Calculated properties

a mean-field microkinetic model on optB88-vdW//rev-vdW-DF2 (worse than guessing on published processes) run on thermal atomic layer deposition of molybdenum on Mo(110) from alternating pulses of MoOCl4 and AlH3(N(CH3)3), doses: 10 Pa for 2 s then 100 Pa for 10 s, with 5 s purges (remark: this model missed its lab check; saturation is unsure, as dense layers rebuild the surface; no growth of Mo, with solid Al2O3 favoured; that may be false, as this functional puts deposition too far uphill; the co-reactant alone keeps depositing its own metal) finished: net Mo growth per cycle (100 °C) = 0.00 atoms/nm²